Calculated properties

[MACE-MPA-0 (machine-learned potential)] CuIr2Mg3 (No. 12), Ni_{Ir}, site fraction 1/8: substitution energy E_sub = 0.26 eV
[PBEsol] NiVSrAs2 (No. 119), Cu_{Ni}, site fraction 1/5: substitution energy E_sub = 0.50 eV